formula, space group, case, functional, remark, result
monoclinic Rb2WS4, P21/m, "(10-1) surface plane, against: water", "band alignment (HSE06, as a correction to r²SCAN+rVV10)", -, height of the HSE06 conduction band edge above the water reduction level at pH 7 1.76 eV; OER driving force of photogenerated holes at pH 7 from HSE06 -0.08 eV; limiting overpotential available for splitting neutral water on the most stable crystal face at the HSE06 level -0.08 eV
monoclinic WBS4, P21, "(001) surface plane, against: water", "band alignment (HSE06, as a correction to r²SCAN+rVV10)", -, height of the HSE06 conduction band edge above the water reduction level at pH 7 0.60 eV; OER driving force of photogenerated holes at pH 7 from HSE06 0.62 eV; limiting overpotential available for splitting neutral water on the most stable crystal face at the HSE06 level 0.60 eV
orthorhombic LiCuAl2Se4, P2221, (101) surface plane, "band alignment (HSE06, as a correction to r²SCAN+rVV10)", from the mean of two faces 0.9 eV apart; about 0.4 eV less on a face of like energy, height of the HSE06 conduction band edge above the water reduction level at pH 7 1.08 eV
orthorhombic Li2SiTeSe2, Cmc21, "(100) surface plane, against: water", "band alignment (HSE06, as a correction to r²SCAN+rVV10)", -, height of the HSE06 conduction band edge above the water reduction level at pH 7 0.96 eV; OER driving force of photogenerated holes at pH 7 from HSE06 0.65 eV; limiting overpotential available for splitting neutral water on the most stable crystal face at the HSE06 level 0.65 eV
monoclinic MgCd2ZnGe4N8, Pc, (010) surface plane, "band alignment (HSE06, as a correction to r²SCAN+rVV10)", -, height of the HSE06 conduction band edge above the water reduction level at pH 7 0.78 eV; OER driving force of photogenerated holes at pH 7 from HSE06 1.08 eV; limiting overpotential available for splitting neutral water on the most stable crystal face at the HSE06 level 0.78 eV
orthorhombic GeSi3C4, Pmn21, "(010) surface plane, against: water", "band alignment (HSE06, as a correction to r²SCAN+rVV10)", -, height of the HSE06 conduction band edge above the water reduction level at pH 7 1.27 eV; OER driving force of photogenerated holes at pH 7 from HSE06 0.69 eV; limiting overpotential available for splitting neutral water on the most stable crystal face at the HSE06 level 0.69 eV
tetragonal Mg4CdS5, I4/m, "(310) surface plane, against: water", "band alignment (HSE06, as a correction to r²SCAN+rVV10)", -, height of the HSE06 conduction band edge above the water reduction level at pH 7 1.33 eV; OER driving force of photogenerated holes at pH 7 from HSE06 0.53 eV; limiting overpotential available for splitting neutral water on the most stable crystal face at the HSE06 level 0.53 eV
6H-SiC, P63mc, "(11-20) surface plane, against: water", "band alignment (HSE06, as a correction to r²SCAN+rVV10)", -, height of the HSE06 conduction band edge above the water reduction level at pH 7 0.42 eV; OER driving force of photogenerated holes at pH 7 from HSE06 1.27 eV; limiting overpotential available for splitting neutral water on the most stable crystal face at the HSE06 level 0.42 eV
cubic RaTe, Fm-3m, "(100) surface plane, against: water", "band alignment (HSE06, as a correction to r²SCAN+rVV10)", -, height of the HSE06 conduction band edge above the water reduction level at pH 7 1.82 eV; OER driving force of photogenerated holes at pH 7 from HSE06 -0.49 eV; limiting driving force for water splitting at pH 7 (HSE06) -0.49 eV
orthorhombic LiAl3As2S2, Pmc21, "(010) surface plane, against: water", "band alignment (HSE06, as a correction to r²SCAN+rVV10)", -, height of the HSE06 conduction band edge above the water reduction level at pH 7 1.39 eV; OER driving force of photogenerated holes at pH 7 from HSE06 0.00 eV; limiting overpotential available for splitting neutral water on the most stable crystal face at the HSE06 level 0.00 eV
monoclinic SiAsS, P2/m, (001) surface plane, "band alignment (HSE06, as a correction to r²SCAN+rVV10)", -, height of the HSE06 conduction band edge above the water reduction level at pH 7 0.05 eV; OER driving force of photogenerated holes at pH 7 from HSE06 0.13 eV; limiting overpotential available for splitting neutral water on the most stable crystal face at the HSE06 level 0.05 eV
orthorhombic Zn2AsI, Pna21, "(011) surface plane, against: water", "band alignment (HSE06, as a correction to r²SCAN+rVV10)", -, height of the HSE06 conduction band edge above the water reduction level at pH 7 0.63 eV; OER driving force of photogenerated holes at pH 7 from HSE06 0.45 eV; limiting overpotential available for splitting neutral water on the most stable crystal face at the HSE06 level 0.45 eV
rhombohedral NaInS2, R-3m, "(10-14) surface plane, against: water", "band alignment (HSE06, as a correction to r²SCAN+rVV10)", -, height of the HSE06 conduction band edge above the water reduction level at pH 7 0.88 eV; OER driving force of photogenerated holes at pH 7 from HSE06 0.78 eV; limiting overpotential available for splitting neutral water on the most stable crystal face at the HSE06 level 0.78 eV
KNbO3, P4mm, "(100) surface, against: water", "band alignment (HSE06, as a correction to r²SCAN+rVV10)", about 1.8 eV less on a face of like energy; a learned potential puts a cut that couldn't be used 0.21 J/m² lower, height of the HSE06 conduction band edge above the water reduction level at pH 7 1.31 eV
tetragonal Ag2WS4, I-42m, "(001) surface plane, against: water", "band alignment (HSE06, as a correction to r²SCAN+rVV10)", -, height of the HSE06 conduction band edge above the water reduction level at pH 7 -0.23 eV; OER driving force of photogenerated holes at pH 7 from HSE06 0.96 eV; limiting overpotential available for splitting neutral water on the most stable crystal face at the HSE06 level -0.23 eV
monoclinic Ag2CdSiTe3S, Cm, (221) surface plane, "band alignment (HSE06, as a correction to r²SCAN+rVV10)", a learned potential puts a cut that couldn't be used 0.07 J/m² lower, height of the HSE06 conduction band edge above the water reduction level at pH 7 -0.12 eV; OER driving force of photogenerated holes at pH 7 from HSE06 0.19 eV; limiting overpotential available for splitting neutral water on the most stable crystal face at the HSE06 level -0.12 eV